Simulation summary

At the DFT-LDA level, InGaTeS (Pm) (Pm order with 0% unlike pairs) (remark: doubtful: it includes the strain energy of another functional's geometry) shows an energy relative to the Pm ordering with 100% unlike pairs of 9.438 meV/atom.